Computed values

compound & system & method & remark & change in work function on coating [eV] \\
\hline
bare Pt(111) surface & ordered monolayer of the phosphonic acid C12H27O3P (R-PO(OH)2 → RPO3H* + ½ H2, R = dodecyl), 5 molecules per nm², 1 per cell & BEEF-vdW on rev-vdW-DF2 geometries & this kind of calculation missed its lab check; such changes were mostly too negative; includes a rearrangement of the surface & -2.15 \\